Calculated properties

With LDA, we obtain for Ba2 F2 Fe2 O1 Se2 (#139) a density of electronic states g(E) within roughly 0.2 eV on either side of the Fermi level of 0.528 states/eV per atom, a spin polarization near the Fermi level of -51.76 % and a largest local magnetic moment (spin contribution) of 3.313 μB.

With HSE06, we obtain for Hf2V2C3N (Pmmm) a density of electronic states g(E) within roughly 0.2 eV on either side of the Fermi level of 0.263 states/eV per atom.